Calculated properties

Calculations on the 197Au Mössbauer spectrum of SrAuGa6 (space group P4/mmm) with r2SCAN yield a nuclear quadrupole splitting of Au of 0.89 mm/s, an electric field gradient V_zz at Au of 8.41 ×10²¹ V/m² and an EFG asymmetry parameter η at the Au site of 0.00.
Calculations on Ba₃AuSn₃ (space group #12) with r2SCAN yield an electric field gradient V_zz at Au of 38.5 ×10²¹ V/m², an EFG asymmetry parameter η at the Au site of 0.13, a magnitude of the Au quadrupole coupling constant of 510 MHz and a position of the highest-frequency peak in the gold NQR spectrum of 256 MHz.
Calculations on LaP₅O₁₄ (space group #14) (300 K) with r2SCAN yield a κ_lat of 1.3 W m-1 K-1, a lattice thermal conductivity κ_pure of isotopically pure material of 1.3 W m-1 K-1, a lattice thermal conductivity including grain-boundary scattering (100 nm grains) of 1.2 W m-1 K-1, a lattice component of thermal diffusivity of 0.66 mm²/s and a mode-heat-capacity-weighted average anharmonic linewidth as a percentage of frequency of 2.3.
With r2SCAN, we obtain for HfMnFe4 (space group F-43m) an E above hull of 9 meV atom⁻¹.